Simulation summary

At the a mean-field microkinetic model on r2SCAN+rVV10//rev-vdW-DF2 (worse than guessing on published processes) level, thermal ALD of Ir on Ir(111) from Ir(Me-amd)(CO)2, then AlH3(N(CH3)3) (doses: 10 Pa for 2 s then 100 Pa for 10 s, with 5 s purges, Me-amd: N,N'-dimethylacetamidinate) (remark: this model missed its lab check; the model has no sink for the precursor's carbon, so any that stays limits growth; unlimited, CVD-like growth from an endless supply of gas, off the film's composition, with solid AlN favoured; the co-reactant alone keeps depositing its own metal) shows a net growth per cycle (GPC) of Ir at 400 °C of 140 atoms/nm².